Computed values

reaction SiClI3* → SiClI2* + I* on Si-terminated ZrSi2(021) (axes c < a < b) / r²SCAN+rVV10//rev-vdW-DF2 (remark: not checked against measurements) / energy change of the surface reaction, each species adsorbed on its own -2.11 eV
dissociation of Mo(NH₃)Cl₃* into MoCl₃* and NH₃* on Mo/N-terminated β-Mo₂N(001) / r²SCAN+rVV10//rev-vdW-DF2 (remark: this method puts whole depositions too far uphill; the program warned about an electronic state) / energy change of the surface reaction, each species adsorbed on its own 0.18 eV
amorphous SiO2 with 4.1 OH per nm², reaction O-H* + Hf(NMe2)4 → O-Hf(NMe2)3* + HNMe2 (Hf(NMe2)4 = tetrakis(dimethylamido)hafnium) at a full inhibitor layer of butyltrihydroxysilane (bound by Si(nBu)(OH)3 + H* → SiC4H11O2* + H2O; 2.8 per nm²), 1.45 nm² cell / HSE06-D3(BJ)//r²SCAN+rVV10 (remark: not checked against measurements; one patch of a glass that a learned potential made; the slab has a lower form) / ΔE, separated reactants → adsorbed products -1.11 eV
Si(100)-2×1:H, with a single H on every dimer atom, reaction Si-H* + Si2Cl6 → Si-Si(SiCl3)Cl2* + HCl, slab cell with a surface area of 1.18 nm² / ωB97M-V//r²SCAN+rVV10 (remark: not checked against measurements) / ΔE, separated reactants → adsorbed products 0.21 eV / ΔE_rxn (separated reactants → separated products) 0.27 eV / desorption energy E_des of the gas-phase product 0.06 eV